Calculated properties

- H solute at the Σ5(001) twist GB in bcc Mo, interstitial, 1.01 solute atoms per nm²: LAK + Landauer transport (remark: the same calculation in r2SCAN missed its lab check on pure metals' clean boundaries; may not be converged) solute-induced increase in specific grain boundary resistance 0.040 fΩ m², ASR (area-specific resistance) 1.23 fΩ m², R̄ 59.5 %, Landauer conductance per unit area 0.4845 ×10¹⁵ S/m²
- Si2N2O (Cmc21), Al on Si's site next to a vacancy of O, charge 0, spin 1/2, about C1 symmetry, nucleus: N with 3 Si at 1.71 to 1.74 Å, 1.71 Å from the atom with the most spin, the highest in isotropic coupling's size of 3 such: r²SCAN on HSE06 geometries (remark: this charge is never the stable one) ¹⁴N nuclear quadrupole coupling constant -2.16 MHz, net spin within the atom's Voronoi cell 0.067 electrons
- polar orthorhombic (Pca21) HfO₂ with Sc on 6.25% of the cation sites and compensating vacancies on 1.56% of the O sites, stress-free, one quasi-random Hf30Sc2O63 cell: HSE06 on r²SCAN+rVV10 geometries (remark: not checked against measurements) computed bandgap (counting any defect levels) 5.06 eV
- (O₂)_i in a-GaZnO (Ga:Zn = 2:1), at a site beside a void where it rests at charge 0 as a triplet O2 molecule, with O bonded to no metal, and O bonded to no metal, Fermi level at the conduction band minimum, against O2 gas: r2SCAN (remark: a learned potential made the glass; not checked against measurements, and a related check on crystals missed; without dispersion; one site in one model) defect formation energy E^f[X^q] for q = 0 -0.09 eV, defect formation energy E^f[X^q] for q = -1 -0.70 eV, defect formation energy E^f[X^q] for q = -2 -0.97 eV
- titanium disilicide (TiSi₂) (Fddd), hop of a host Si atom into an adjacent Si vacancy, 2.79 Å jump with fractional vector 0.5, -0.18, 0, with a the shortest axis and c the longest: PBEsol (remark: not checked against measurements) migration barrier 0.52 eV
- gas-phase dissociative ionization e⁻ + BMe2(NH2) → BMe2⁺ + NH2 + 2 e⁻: CCSD(T)//ωB97X-D3(BJ) (remark: not checked against measurements) thermochemical threshold at 0 K 11.88 eV
- α-germanium, Mo on a lattice site (Mo_Ge), neutral, 2 unpaired electrons, 1e20 defects/cm³: PBEsol (partly with r²SCAN force constants) + T-matrix and Boltzmann transport (remark: the same calculation in r2SCAN missed its lab check; leaves out scattering by the defect's spin or reorientation; from a small supercell, whose images affect the defect strongly; the host's gap nearly or wholly closes in this functional) phonon thermal conductivity kph at 300 K for a Casimir length of 20 nm 5.64 W/m-K, phonon thermal conductivity kph at 300 K for a Casimir length of 100 nm 10.3 W/m-K, phonon thermal conductivity kph at 300 K for a Casimir length of 1000 nm 17.3 W/m-K
- a-InZnO (In:Zn = 1:3), O atom (bonded to 4 Zn; 3.39 Å from the defect) at an O vacancy (charge +2; the missing O was bonded to 2 In and 2 Zn; nearest metals In at 2.1 Å, Zn at 2.6 Å, Zn at 2.6 Å, In at 2.7 Å and Zn at 3.2 Å): r2SCAN (remark: not checked against measurements; a learned potential made the glass; includes a lasting rearrangement of the glass; without the cell's charged background, about 0.2 eV higher per unit of positive charge; with the core hole its sign may differ) initial-state chemical shift of the O 1s binding energy from its mean in the defect-free film 0.01 eV, initial-state contribution to the O 1s binding energy shift, referenced to the same atom with no defect present 0.31 eV
- hydrogenated amorphous SiCN with 39 atomic percent hydrogen (simulated as Si₃₆N₂₂C₂₈H₅₄), reaction Si-C + H2S → Si-SH + H-C of one molecule with one Si-C bond, at the bond with the lowest transition state found: PBE0-D3(BJ) on r²SCAN+rVV10 geometries (remark: barely checked against measurements; the glass is a bond-switching model; probably about 0.2 eV too low, to judge by coupled cluster on molecules; a higher saddle may lie on the way) transition-state energy above the molecule's lowest state beside the bond 1.12 eV
- solid C9H27ClSi4 (SMILES C[Si](C)(C)[Si](Cl)([Si](C)(C)C)[Si](C)(C)C), molecular crystal, space group Pa-3, 8 formula units per primitive cell: r²SCAN+rVV10//rev-vdW-DF2 (remark: the same calculation in rev-vdW-DF2 missed its lab check on differences between like compounds) static sublimation energy without vibrational contributions 94.2 kJ mol⁻¹, sublimation enthalpy at 298 K, estimated as the static lattice energy magnitude minus 2RT 89.2 kJ mol⁻¹
- the reaction SiI2N(CH3)2* → N(CH3)2* + SiI2* on Si-terminated Mo3Si(110): rev-vdW-DF2 (remark: this method missed its lab check) activation barrier relative to the adsorbed reactant 0.75 eV
- reaction cyclo[C(CH2CH3)(Si)CHCHCHCH]* → (EtCp)* + Si* on Ni/Si-terminated NiSi(111): optB88-vdW//rev-vdW-DF2 (remark: not checked against measurements) reaction energy for separately adsorbed reactants and products -0.74 eV
- surface reaction Si₂H₆_ads → SiH₃SiH₂_ads + H_ads on single-crystal Cu(111): optB88-vdW//rev-vdW-DF2 (remark: the same calculation in rev-vdW-DF2 missed its lab check; it probably has a faster way to split) ETS − E(gas-phase reactant) -0.64 eV
- H atom adsorbed on Ir(111) at a P precoverage of 5.0 nm⁻², 1.61 nm² cell: rev-vdW-DF2 (remark: this method missed its lab check on clean surfaces; the clean surface's cell may differ in width) change in adsorption energy relative to the clean surface (positive = weaker binding) 0.10 eV
- amorphous InGaZnO4 (cooled at 3 K/ps), Ga atom (bonded to 5 O; 3.94 Å from the defect) at interstitial H (charge -1; as a hydroxyl; nearest metals Zn at 2.5 Å, Ga at 2.7 Å, Ga at 2.8 Å, Zn at 2.8 Å and In at 2.9 Å): r2SCAN (remark: such values missed their lab check; a learned potential made the glass; metals trap two of the electrons, and in HSE06 such forms are almost never as stable as charge +1) ⁷¹Ga QCC (C_Q) 21.4 MHz, electric-field-gradient (EFG) asymmetry η 0.76
- a-Si₃N₄ with 4.3 NH₂/nm² and 4.3 NH/nm², reaction N-H* + LaCp3 → N-La(C5H5)2* + CpH (LaCp3 = tris(cyclopentadienyl)lanthanum), 1.16 nm² cell: r²SCAN+rVV10 (remark: this method missed its lab check on barriers; crowded by its periodic images; its edge-sharing tetrahedra may be unusually reactive; one patch of a glass that a learned potential made; the slab has a lower form) transition-state energy relative to the adsorbed state 1.04 eV, apparent barrier (transition state vs. separated reactants) -0.51 eV